SnZrO$_3$ (R$\bar{3}$) by r²SCAN -> ρ$_{calc}$ 4.70 g cm⁻³, E$_{hull}$ (compound itself excluded from the hull) 132 meV per atom, E$_{coh}$ per atom 6.14 eV per atom
ZnAlAsSe (R3m) by r²SCAN+rVV10 -> ρ$_{calc}$ 4.54 g cm⁻³, E$_{hull}$ (compound itself excluded from the hull) 0 meV per atom, E$_{coh}$ per atom 3.51 eV per atom
ZnAg$_{26}$F$_{27}$ (Fm$\bar{3}$m) by r²SCAN -> ρ$_{calc}$ 7.05 g cm⁻³, E$_{hull}$ (compound itself excluded from the hull) 28 meV per atom, E$_{coh}$ per atom 3.03 eV per atom, electronic DOS g(E$_F$) 0.03 per eV per atom
In$_2$Mg$_3$Ge$_3$ (Pnma) by r²SCAN -> ρ$_{calc}$ 4.76 g cm⁻³, E$_{hull}$ (compound itself excluded from the hull) 139 meV per atom, E$_{coh}$ per atom 2.75 eV per atom, electronic DOS g(E$_F$) 0.21 per eV per atom
AuLiI$_4$ (P2$_1$/c) by r²SCAN+rVV10 -> ρ$_{calc}$ 5.93 g cm⁻³, E$_{hull}$ (compound itself excluded from the hull) -16 meV per atom, E$_{coh}$ per atom 2.38 eV per atom
SbI$_3$Cl$_8$ (P$\bar{1}$) by r²SCAN+rVV10 -> ρ$_{calc}$ 3.50 g cm⁻³, E$_{hull}$ (compound itself excluded from the hull) -14 meV per atom, E$_{coh}$ per atom 2.04 eV per atom
AlMg$_{24}$Ca$_7$O$_{32}$ (Fmmm) by r²SCAN0 -> ρ$_{calc}$ 3.56 g cm⁻³, E$_{hull}$ (compound itself excluded from the hull) 143 meV per atom
MgZnSn2O6 (R3) by r²SCAN -> ρ$_{calc}$ 6.19 g cm⁻³, E$_{hull}$ (compound itself excluded from the hull) 37 meV per atom, E$_{coh}$ per atom 4.69 eV per atom
HgYCsSe$_3$ (Cmcm) by r²SCAN+rVV10 -> ρ$_{calc}$ 5.91 g cm⁻³, E$_{hull}$ (compound itself excluded from the hull) -12 meV per atom, E$_{coh}$ per atom 3.79 eV per atom; vs observed: density 5.954 g/cm³ (orthorhombic, calculated from X-ray cell)
PbSn4Te5 (I4/mmm) by r²SCAN+rVV10 -> ρ$_{calc}$ 6.75 g cm⁻³, E$_{hull}$ (compound itself excluded from the hull) 4 meV per atom, E$_{coh}$ per atom 3.24 eV per atom
Ba$_3$SiI$_2$ (Fddd) by r²SCAN+rVV10 -> ρ$_{calc}$ 4.43 g cm⁻³, E$_{hull}$ (compound itself excluded from the hull) -25 meV per atom, E$_{coh}$ per atom 3.74 eV per atom
BaMoAs$_2$O$_8$ (C2/m) by r²SCAN -> ρ$_{calc}$ 4.68 g cm⁻³, E$_{hull}$ (compound itself excluded from the hull) 89 meV per atom, E$_{coh}$ per atom 4.94 eV per atom
LaMg9Pd3 (C2/m) by r²SCAN -> ρ$_{calc}$ 4.24 g cm⁻³, E$_{hull}$ (compound itself excluded from the hull) 44 meV per atom, E$_{coh}$ per atom 2.82 eV per atom, electronic DOS g(E$_F$) 0.49 per eV per atom
Fe$_{16}$Hf$_6$Si$_7$ (Fm$\bar{3}$m) by r²SCAN -> ρ$_{calc}$ 9.34 g cm⁻³, E$_{hull}$ (compound itself excluded from the hull) 61 meV per atom, E$_{coh}$ per atom 5.44 eV per atom, electronic DOS g(E$_F$) 0.69 per eV per atom
Co$_2$CaSi$_3$ (I4/mmm) by r²SCAN -> ρ$_{calc}$ 4.47 g cm⁻³, E$_{hull}$ (compound itself excluded from the hull) 151 meV per atom, E$_{coh}$ per atom 4.62 eV per atom, electronic DOS g(E$_F$) 0.51 per eV per atom
Co$_6$Ra$_7$O$_{19}$ (C2/m) by r²SCAN -> ρ$_{calc}$ 8.34 g cm⁻³, E$_{hull}$ (compound itself excluded from the hull) 63 meV per atom, E$_{coh}$ per atom 4.86 eV per atom
ZrY$_4$N$_5$ (I4/m) by LDA -> ρ$_{calc}$ 6.42 g cm⁻³, E$_{hull}$ (compound itself excluded from the hull) 8 meV per atom, electronic DOS g(E$_F$) 0.14 per eV per atom
dilithium oxide (P4$_2$/mnm) by r²SCAN -> ρ$_{calc}$ 1.77 g cm⁻³, E$_{coh}$ per atom 3.91 eV per atom; vs observed: Li2O (Fm-3m): density 2.013 g/cm³ (given as specific gravity), cohesive energy 4.033 eV per atom
CaMn4Si2 (P42/mnm) by r²SCAN -> ρ$_{calc}$ 4.48 g cm⁻³, E$_{hull}$ (compound itself excluded from the hull) 45 meV per atom, E$_{coh}$ per atom 3.82 eV per atom, electronic DOS g(E$_F$) 0.42 per eV per atom
Pb2WO5 (C2/m) by r²SCAN+U -> ρ$_{calc}$ 7.98 g cm⁻³, E$_{hull}$ (compound itself excluded from the hull) 9 meV per atom
RuMnAs$_2$ (Pmn2$_1$) by r²SCAN -> ρ$_{calc}$ 8.08 g cm⁻³, E$_{hull}$ (compound itself excluded from the hull) 54 meV per atom, E$_{coh}$ per atom 4.19 eV per atom, electronic DOS g(E$_F$) 0.46 per eV per atom
B1 scandium monoantimonide by r²SCAN -> ρ$_{calc}$ 5.44 g cm⁻³, E$_{coh}$ per atom 4.39 eV per atom, electronic DOS g(E$_F$) 0.144 per eV per atom; vs observed: cohesive energy 774 kJ/mol (heats of formation)
Cr$_{15}$Ca$_{16}$TeO$_{48}$ (P$\bar{1}$) by r²SCAN+U -> ρ$_{calc}$ 4.53 g cm⁻³, E$_{hull}$ (compound itself excluded from the hull) 50 meV per atom
CoTh$_3$Si$_2$ (Pnma) by r²SCAN -> ρ$_{calc}$ 9.56 g cm⁻³, E$_{hull}$ (compound itself excluded from the hull) 3 meV per atom, E$_{coh}$ per atom 5.91 eV per atom, electronic DOS g(E$_F$) 0.61 per eV per atom
ordered GaSe$_{0.5}$S$_{0.5}$ (P$\bar{3}$m1) by rev-vdW-DF2 -> ρ$_{calc}$ 4.42 g cm⁻³, E$_{hull}$ (compound itself excluded from the hull) 11 meV per atom
ScNi4P2 (P42/mnm) by r²SCAN -> ρ$_{calc}$ 6.75 g cm⁻³, E$_{hull}$ (compound itself excluded from the hull) -34 meV per atom, E$_{coh}$ per atom 5.06 eV per atom, electronic DOS g(E$_F$) 0.68 per eV per atom
Ti₅₃HoC₂₇N₂₇ (P1) by r²SCAN -> ρ$_{calc}$ 5.30 g cm⁻³, E$_{hull}$ (compound itself excluded from the hull) 26 meV per atom, electronic DOS g(E$_F$) 0.32 per eV per atom
InCu$_4$Mn (P6$_3$mc) by r²SCAN -> ρ$_{calc}$ 8.55 g cm⁻³, E$_{hull}$ (compound itself excluded from the hull) -11 meV per atom, E$_{coh}$ per atom 3.60 eV per atom, electronic DOS g(E$_F$) 0.27 per eV per atom
B20 CoSi (P213) by r²SCANh -> ρ$_{calc}$ 6.97 g cm⁻³, E$_{hull}$ (compound itself excluded from the hull) 10 meV per atom; vs observed: density 6.506 g/cm³ (FeSi type)
ordered AlAs$_{0.5}$P$_{0.5}$ (P$\bar{4}$m2) by r²SCAN -> ρ$_{calc}$ 3.06 g cm⁻³, E$_{hull}$ (compound itself excluded from the hull) 7 meV per atom, E$_{coh}$ per atom 4.04 eV per atom
ErNaP$_2$S$_6$ (P$\bar{1}$) by r²SCAN+rVV10 -> ρ$_{calc}$ 3.39 g cm⁻³, E$_{hull}$ (compound itself excluded from the hull) -39 meV per atom
Sr5Ta4O15 (P-3c1) by r²SCAN -> ρ$_{calc}$ 7.26 g cm⁻³, E$_{hull}$ (compound itself excluded from the hull) 13 meV per atom, E$_{coh}$ per atom 6.79 eV per atom